Calculated properties

SiO2 (amorphous, surface OH: 4.1 nm⁻²), band of the symmetric N-C stretch of CH3 bonded to N (one mode per cell) at the reacting site after the step O-H* + O-Hf(C5H5)(NMe2)2* → (O)2Hf(C5H5)(NMe2)* + HNMe2 (earlier: HfCp(NMe2)3 binds at O-H and loses NMe2 as HNMe2), supercell cross-section 1.5 nm²; r²SCAN+rVV10 (remark: such values missed their lab check in r2SCAN+rVV10; one small patch, and a learned potential made the glass; the product may have lower forms); harmonic normal-mode frequency: 926 1/cm; ν̃_harm with H replaced by ²H: 818 1/cm